crystal	symmetry	system	functional	remark	result
Si	Fd3̄m, cubic	interstitial Fe at the (111) extrinsic stacking fault, 0 charge state, referenced to its preferred site in the bulk	r2SCAN (VASP)	not checked against measurements	E_seg (15.7 Å from the fault midplane, coordinated by 6 Si) 0.659 eV
H₃PO₄-mediated Ga–As bond scission in the GaAs model cluster Ga(OH)₂(H₂O)-AsH₂ in water	-	2 extra explicit H2O, [etchant] = 1 M, incoming ligand coordinates to the metal first	B3LYP-D4/C-PCM	this method missed its lab check; the metal has fewer neighbors than in many solids, so may react far more easily than its film; the metal may hold too few waters; ωB97M-V's barriers on metals are below measured ones	Gibbs free energy rise ΔG (25 °C, between the two barrier-defining points of ωB97M-V) 63.0 kJ/mol
α-cristobalite SiO2(101) with 4.9 single silanols per nm²	-	band of the bend of OH bonded to Si (mixed with the Si-O stretch of OH bonded to Si; motion of the slab's own bonds; 4 modes per cell) at the reacting site before the step O-H* + SiMe2(NMe2)2 → O-SiMe2(NMe2)* + HNMe2, 1.6 nm² cell	PBEsol	such values missed their lab check in r2SCAN+rVV10	intensity-weighted average harmonic wavenumber 969 cm⁻¹
o-HfO₂:Ce (Pca2₁, 12.5% of cations) with the dopants filling successive neighbouring cation planes stacked along [010]	-	fully relaxed Hf₂₈Ce₄O₆₄ supercell, single-domain, x_1 along the long axis and x_3 along P, with P referenced to fluorite	HSE06	not checked against measurements	elastic stiffness coefficient c11 (Voigt notation) 344 GPa; elastic stiffness coefficient c22 (Voigt notation) 409 GPa; elastic stiffness coefficient c33 (Voigt notation) 401 GPa; elastic stiffness coefficient c23 (Voigt notation) 137 GPa; elastic stiffness coefficient c13 (Voigt notation) 107 GPa; elastic stiffness coefficient c12 (Voigt notation) 137 GPa
reaction Ru(dmbd)(CO)3(g) + 1/2 (CH3)3CNH2(g) → Ru(s) + 3/2 dmbd(g) + 3/2 CO2(g) + 1/2 HCN(g)	-	dmbd: 2,3-dimethylbutadiene	r2SCAN+rVV10//rev-vdW-DF2	this method missed its lab check, putting depositions too far uphill	reaction energy (electronic) 0.94 eV; thermodynamic driving force as ΔG of reaction at 200 °C, each gas at 1 bar -0.43 eV; thermodynamic driving force as ΔG of reaction at 300 °C, each gas at 1 bar -0.70 eV; thermodynamic driving force as ΔG of reaction at 400 °C, each gas at 1 bar -0.96 eV
anatase TiO2 with 2 Sc for Ti and 1 W for Ti in 8 formula units	-	lowest arrangement found, stress-free, space group Cm, the ideal anatase cell's axes a ≤ b	PBEsol on r2SCAN+rVV10 geometries	this method missed its lab check	optical dielectric constant along the a axis 6.09; ε_∞ along b 5.94; ε_∞ along c 5.55
an O vacancy with added F near the interface of amorphous Al2O3 on β-Ga2O3(-201)	-	1.1 Å into the amorphous Al2O3 from interface 1	HSE06	one site in one model; shallow levels aren't counted	stable charge across the gap of β-Ga2O3 1 e
calcium- and hafnium-codoped wurtzite Al₀.₇₅Sc₀.₂₅N, with 8.33% and 8.33% of cation sites occupied, respectively	-	relaxed lattice parameters and positions (zero stress), one Al₂₈Sc₁₂Hf₄Ca₄N₄₈ SQS, no configurational averaging	r2SCAN+rVV10	-	mass per unit volume 4.072 g/cc; effective polar phonon frequency perpendicular to c 581 cm⁻¹; effective frequency of polar phonons polarised along c 453 cm⁻¹